Task: estimate the r2SCAN-D4//ωB97X-D3(BJ) result for gaseous OsMe3⁻ (singlet, anion of: trimethylosmium).
Answer: singlet–triplet electronic energy gap (ET − ES) 0.37 eV

Q: What does r2SCAN ΔSCF give for C on O's site in α-Al2O3 (R-3c) (charge -2, atom: C with 5 Al at 1.88 to 2.00 Å, part of the defect) (remark: such values missed their lab check; less sure, as charge may have moved towards the hole)?
A: The C 1s XPS chemical shift vs. C on the Al site (q = +1) is -12.89 eV and the core-hole screening contribution to the C 1s binding-energy shift with respect to substitutional C_Al with charge +1 is -0.59 eV.

Task: estimate the CCSD(T)//PBE0-D3(BJ) result for the gas-phase reaction RhCp(CO)2 → Rh(CO)2 + Cp (remark: not checked against measurements).
Answer: bond dissociation enthalpy at 298 K 394.9 kJ mol⁻¹

Q: What does RPBE//rev-vdW-DF2 give for I-precovered Ru(0001) (5.9 I per nm²) with adsorbed HI (1.02 nm² cell) (remark: the same calculation in rev-vdW-DF2 missed its lab check on clean surfaces)?
A: The E_ads (negative if bound) is 0.16 eV.

Task: estimate the r2SCAN-D4//PBE0-D3(BJ) result for the gas-phase reaction La(iPrCp)3 + HF → La(iPrCp)2F + iPrCpH (remark: not checked against measurements; the saddle lies below the separated products; the reactants first form a complex; the barrier from the reactants' complex may be much higher).
Answer: Δ‡H (one step, 298 K, from separated reactants) -40.1 kJ mol⁻¹

Task: estimate the ωB97M-V/SMD//B3LYP-D4 with no outer waters result for the reaction [Bi(NH₃)₄(H₂O)₄]³⁺ + NH₃ ⇌ [Bi(NH₃)₅(H₂O)₂]³⁺ + 2 H₂O in aqueous solution (remark: this method missed its lab check; the method's mean absolute error on like measurements is 8.1 log units).
Answer: log K for binding at 25 °C 2.1 and standard-state reaction Gibbs free energy (25 °C) -11.9 kJ mol⁻¹

Q: What does transition-state theory on r2SCAN+rVV10 give for HfCl4 adsorbed on a full inhibitor layer of CF3COOH (bound by CF3COOH → C2O2F3* + ½ H2; 6.1 per nm²) on clean copper (111) surface (1.48 nm² cell, gas at 10 Pa) (remark: not checked against measurements; with estimated vibrations)?
A: The log₁₀ of the equilibrium fractional surface coverage of the undissociated molecule at 250 °C, reactions excluded is -9.7.

Q: What does r2SCAN+rVV10 give for the reaction Al* + F* + SiI4(g) → AlI* + SiFI3(g) at a top Al atom (originally bonded to 5 F) on a-AlF₃ (1.39 nm² cell) (remark: not checked against measurements; one site of one small amorphous model)?
A: The ligand-uptake reaction energy is -0.06 eV.

Task: estimate the CCSD(T)//ωB97X-D3(BJ) result for the process CuF(NH₂)(g) + e⁻ → Cu(NH₂)(g) + F⁺(g) + 2e⁻ (remark: not checked against measurements).
Answer: thermochemical threshold Eth(0 K) 21.49 eV

Task: estimate the ωB97M-V//ωB97X-D3(BJ) result for the gas-phase oxidative addition of HI to RhCl(CO)₂ to form RhHClI(CO)₂.
Answer: ratio of the Eckart tunneling-corrected to the uncorrected rate constant for the highest TS at 100 °C 1, ratio of the Eckart tunneling-corrected to the uncorrected rate constant for the highest TS at 200 °C 1, ratio of the Eckart tunneling-corrected to the uncorrected rate constant for the highest TS at 300 °C 1 and ratio of the Eckart tunneling-corrected to the uncorrected rate constant for the highest TS at 400 °C 1

Q: What does binary-encounter-Bethe (BEB) theory on Hartree-Fock orbitals with an ωB97M-V threshold give for gaseous AlH(NH2)2 (name: diamidohydridoaluminium) (remark: not checked against measurements)?
A: The total electron ionization (EI) cross-section maximum is 8.45 Å² and the electron kinetic energy at the ionisation cross-section peak (E_peak) is 71 eV.

Task: estimate the optB88-vdW//r2SCAN+rVV10 result for the reaction Ge2H6 → GeH2(GeH3)* + H* on Cl-covered Si₀.₅Ge₀.₅(100)-(2×1) in which both atoms of every dimer carry one Cl each (1.22 nm² cell) (remark: r2SCAN+rVV10 missed its lab check on barriers; one random arrangement of the alloy).
Answer: TS energy relative to separated reactants 1.18 eV

Q: What does LAK on r2SCAN geometries give for an O atom (bonded to 1 In and 2 Ga at 1.87 to 2.16 Å) in amorphous oxide with a metal composition of In:Ga:Zn = 2:2:1 (defect-free, quenched sample 1) (remark: such values missed their lab check; a learned potential made the glass)?
A: The ¹⁷O C_Q is 5.31 MHz.

Task: estimate the hybrid DFT (HSE06) result for the point defect Mo_{Al} in normal spinel Al₂MgO₄ (with the pure elements as reservoirs) (remark: a hybrid suits this metal reservoir poorly; not checked against measurements).
Answer: ΔHf (EF = E_VBM + Eg/2) 4.47 eV, stable charge state q at midgap EF 0.00 e, defect formation energy of the +3 charge state for EF at the valence band edge -1.80 eV, defect formation energy of the +2 charge state for EF at the valence band edge -0.82 eV, defect formation energy of the +1 charge state for EF at the valence band edge 1.22 eV and defect formation energy of the 0 charge state for EF at the valence band edge 4.47 eV

Task: estimate the PBE0-D3(BJ)//ωB97X-D3(BJ) result for the H⁻ + AlH(PH₃)⁺ ion-pair channel of gas-phase AlH₂(PH₃) under electron impact (remark: not checked against measurements).
Answer: thermochemical threshold Eth(0 K) 8.69 eV

Task: estimate the DFT (r2SCAN) result for a Si dangling bond (backed by three O) with added Cl near the interface of nitrided SiO2 on Si(001) (5.9 Å into the amorphous SiO2 from interface 1) (remark: one site in one model; the site was built around H, so may be tight; a lower structure may be missing; not checked against measurements).
Answer: defect passivation energy with chemical potentials set by Cl₂ molecules (Fermi energy at Si midgap, negative if exothermic) -2.54 eV and ΔE_rxn for passivation (HCl in, 1/2 H₂ out, EF at Si midgap, neg. = exothermic) -1.58 eV